According to LAK on r²SCAN geometries, a Zn atom (bonded to 4 O; 3.51 Å from the defect) at an O vacancy (charge +2; the missing O was bonded to 3 In and 1 Zn; nearest metals In at 2.2 Å, In at 2.4 Å, In at 2.8 Å, In at 3.3 Å and Zn at 3.5 Å) in amorphous InGaZnO4 with a low mass density of 5.53 g cm⁻³ (remark: such values missed their lab check; a learned potential made the glass; includes a lasting rearrangement of the glass) has a quadrupole coupling C_Q of ⁶⁷Zn of 30.3 MHz.